{"compound": "Nb2Zn3Ga", "space_group": "#166", "system": "Sc on the Nb site, site fraction 1/8", "method": "GGA-PBEsol", "substitution energy [eV]": -0.23}
{"compound": "ZrSn2Se6", "space_group": "#162", "method": "r2SCAN+D3(BJ)", "computed smallest direct gap [eV]": 0.514}
{"compound": "Ta3Ir5", "space_group": "#65", "system": "neutral Ta-site vacancy (next to 10 Ir and 2 Ta), 32-site supercell", "method": "GGA-PBEsol", "density of states within about 0.4 eV of the Fermi level [states/eV per atom]": 0.657}
{"compound": "MgZn3S2TeSe", "space_group": "#6", "method": "GGA-PBEsol", "hole mass (harmonic mean over directions) [m_e]": 0.307, "shear modulus (Hill average) [GPa]": 23.37, "Young's modulus (Hill average) [GPa]": 62.03, "highest zone-centre vibration of the computed cell [cm⁻¹]": 347.5, "energy of mixing from MgZn3S2Te2 and MgZn3S2Se2 in the Pm structure [meV/atom]": -12.34, "Poisson's ratio (Hill average)": 0.327}
{"compound": "Mn2Au10AlIn", "space_group": "#139", "method": "MACE-MPA-0 (machine-learned potential)", "energy of formation [eV/atom]": -0.09}
{"compound": "Bi2S2Te", "space_group": "R3m", "system": "sheet, 1 layer", "method": "r2SCAN+D3(BJ)", "energy of formation [eV/atom]": -0.35}
{"compound": "Cs2LaLuS4", "space_group": "P-3m1", "system": "neutral O interstitial, 32-atom cell, from the pure elements", "method": "GGA-PBEsol", "defect formation energy [eV]": -1.04}
{"compound": "SrGa2Al", "space_group": "#62", "system": "Sn on the Al site, site fraction 1/8", "method": "SOGGA", "density of states within about 0.4 eV of the Fermi level [states/eV per atom]": 0.314}
{"compound": "(110) Mn5Fe2Ni3 surface", "space_group": "#65", "system": "6.9-Å-thick slab", "method": "HSE", "remark": "doubtful: it includes the strain energy of another functional's geometry", "surface energy [J/m2]": 2.12}
{"compound": "ilmenite-type ZnTiO3", "space_group": "R-3", "system": "Re substituting for Zn, 1 in 8", "method": "HSE", "remark": "doubtful: the cell's symmetry or starting geometry may have kept it from a lower structure", "computed gap between filled and empty levels [eV]": 0.000}
{"compound": "Pd2AuTe6", "space_group": "#162", "system": "neutral interstitial H atom, relative to the pure elements, supercell of 27 atoms", "method": "r²SCAN", "remark": "doubtful: the cells may differ in a second way, such as a distortion that only some of them made, so their differences needn't come from the stated change", "defect formation energy [eV]": 0.80}
{"compound": "Sc3Zr", "space_group": "P-6m2", "system": "Hf substituting for Zr, 1 in 9", "method": "GGA-PBEsol", "substitution energy [eV]": 0.02}
{"compound": "(010) Bi3InS6 surface", "space_group": "#11", "system": "6.0-Å-thick slab", "method": "HSE", "computed band gap [eV]": 2.04}
{"compound": "MnPt5P", "space_group": "#123", "system": "neutral interstitial P, relative to the pure elements, supercell of 28 atoms", "method": "r²SCAN", "defect formation energy [eV]": 2.09}
{"compound": "Ni2Ge3O8", "space_group": "C2/m", "system": "(110) surface, 4.9 Å film", "method": "PBEsol+DMFT", "largest lasting moment of a d shell in the paramagnet [μB]": 1.905, "largest instantaneous moment of a d shell [μB]": 1.933}
{"compound": "CuO", "space_group": "#131", "system": "Ge on the Cu site, site fraction 1/16", "method": "GGA-PBEsol", "density of states within about 0.4 eV of the Fermi level [states/eV per atom]": 0.580}
{"compound": "Ta2Nb2Ru5Co", "space_group": "#8", "method": "r²SCAN", "mean distance from Nb to its 8 nearest neighbours [Å]": 2.679, "mean distance from Ta to its 8 nearest neighbours [Å]": 2.679}
{"compound": "Sr3Nb4O12", "space_group": "#204", "system": "neutral antisite Sr on the Nb sublattice, 38-site supercell", "method": "OFR2", "density of states within about 0.4 eV of the Fermi level [states/eV per atom]": 0.084}
{"compound": "Nb6Ta3Mo2Ti", "space_group": "Immm", "method": "r²SCAN", "computed band gap [eV]": 0.00}
{"compound": "Ni3Pt4In", "space_group": "#47", "method": "r²SCAN", "lattice constant a [Å]": 3.695, "lattice constant b [Å]": 3.931, "lattice constant c [Å]": 7.814, "density [g/cm³]": 15.67, "mean distance to the nearest neighbour [Å]": 2.633, "mean distance from Ni to its 12 nearest neighbours [Å]": 2.703}
{"compound": "(100) Pt5Ge2 surface", "space_group": "#15", "system": "10.7-Å-thick slab", "method": "HSE", "work function [eV]": 5.00}
{"compound": "AgZn2GaS4", "space_group": "I-42m", "system": "(100) surface, 8.2 Å film", "method": "GGA-PBEsol", "ionization energy [eV]": 6.11}
{"compound": "ordered CuIn1.5Ga0.5", "space_group": "#115", "system": "Ag on the In site (site 2 of 3), site fraction 1/12", "method": "r²SCAN", "density of states within about 0.4 eV of the Fermi level [states/eV per atom]": 0.318}
{"compound": "(110) Ca2Nb2O7 surface", "space_group": "#12", "system": "16.4-Å-thick slab", "method": "MACE-MPA-0 (machine-learned potential)", "surface energy [J/m2]": 0.66}
{"compound": "Ti6C2O", "space_group": "#136", "system": "B on the C site, dopant: B, 12.5%", "method": "HSE", "density of states within about 0.4 eV of the Fermi level [states/eV per atom]": 0.394}
{"compound": "NiPd5Fe2", "space_group": "#139", "method": "HSE", "net moment [μB/atom]": 1.24}
{"compound": "FeCo2PdNi4", "space_group": "#47", "method": "GGA-PBEsol", "lattice constant a [Å]": 3.524, "lattice constant b [Å]": 3.589, "lattice constant c [Å]": 7.004, "density [g/cm³]": 9.653, "mean distance to the nearest neighbour [Å]": 2.455, "mean distance from Fe to its 12 nearest neighbours [Å]": 2.470}
{"compound": "ordered NbMo2.5W0.5", "space_group": "#71", "method": "HSE", "computed band gap [eV]": 0.00}
{"compound": "AgZn5", "space_group": "#189", "system": "neutral antisite Zn on the Ag sublattice, 36-site supercell", "method": "GGA-PBEsol", "remark": "doubtful", "density of states within about 0.4 eV of the Fermi level [states/eV per atom]": 0.211}
{"compound": "(10-10) YAgSn surface", "space_group": "#186", "system": "16.2-Å-thick slab", "method": "SevenNet-0 (machine-learned potential)", "surface energy [J/m2]": 1.11}
{"compound": "TiMo3S6Se2", "space_group": "Pm", "method": "vdW-DF-C09", "density of states within about 0.4 eV of the Fermi level [states/eV per atom]": 0.333}
{"compound": "Cd6Te3S2Se", "space_group": "Cm", "method": "GGA-PBEsol", "volume [Å³/atom]": 29.8}